First-principles data

Cd5 Hg1 S5 Se1 (P31m, no. 157), As substituting for S (As_{S}) (next to 4 Cd), 6.67% As; HSE06 (remark: doubtful: the k-mesh, or the interpolation on it, may be too coarse); calculated widest band gap in the vicinity of the Fermi level: 0.727 eV
Co, (0001) film, about 14 Å thick, with Pd for the outermost Co; PBE; density of states within about 0.2 eV of the Fermi energy: 0.990 states/eV per atom; degree of spin polarisation around E_F: -63.74 %; highest spin magnetic moment among all atomic sites: 1.773 μ_B
Hf2 Se1 Te3 (P3m1, no. 156), P substituting for Se (P_{Se}), 1 in 4; PBE+D3(BJ); substitution energy: 1.24 eV
(11-20) hcp Rh surface (P63/mmc, no. 194), 6.8 Å film; PBEsol (remark: doubtful: it includes the strain energy of another functional's geometry); surface energy per unit area: 2.79 J m⁻²
ScAlO3 (scandium aluminum oxide) (C2/m, no. 12); PBEsol; ΔE_f: -3.37 eV atom⁻¹
(100) gamma-CuTi-type ZrAg surface, 3.4 Å film; PBEsol; calculated bandgap: 0.00 eV
Au3Bi3In2Sn (P3m1); PET-OMAD-S (machine-learned potential); average volume per atom: 26.2 Å³ per atom
A15 Nb3Ge (Pm-3n), neutral C interstitial, 32-atom cell; TPSS (remark: doubtful); density of states within about 0.4 eV of the Fermi energy: 0.812 states/eV per atom
CdZn4Te5 (I-4m2), (100) surface, 4.4 Å film; PET-OMAD-S (machine-learned potential); surface energy per unit area: 0.26 J m⁻²
Ru-Cu-Al compound RuCuAl4 (R-3m, no. 166), neutral H at an interstitial site (H_{i}), 24-atom cell, from the pure elements; LAK (remark: doubtful: it includes the strain energy of another functional's geometry); defect formation energy: 0.14 eV
TiO2 (titanium oxide) (Pnma, no. 62), (010) surface plane, 3.7 Å film; PBE; calculated lowest direct bandgap: 3.374 eV; vs observed: bulk TiO2 (anatase, I41/amd): smallest direct gap = 3.5 eV
ZrTiO4 (P2/c), (001) surface, 7.7 Å film; PBE; surface energy per unit area: 0.95 J m⁻²
Cd2MgZnTe4 (cadmium magnesium zinc telluride) (P-42m, no. 111); PET-OMAD-S+D3(BJ) (machine-learned potential); average volume per atom: 31.2 Å³ per atom
Bi1 Sb3 Se2 Te4 (Cm, no. 8), sheet, 2 layers; PET-OMat-S+D3(BJ) (machine-learned potential); cleavage energy E_cl: 0.40 J m⁻²
(11-20) Al3 As1 Ga1 P3 surface (R3m, no. 160), 5.8 Å film; HSE06 (remark: doubtful: the step to a band edge, which was taken from another method's bands, may not hold here); IP: 5.97 eV
HfTiO4 (hafnium titanium oxide) (Pmc21, no. 26), neutral missing O atom (v_{O}) (next to 2 Ti), 24-atom cell; PBE; mean radial shift ⟨Δr⟩ of the defect's first neighbours (negative if inward): -0.011 Å; maximum change in position of a host atom: 0.200 Å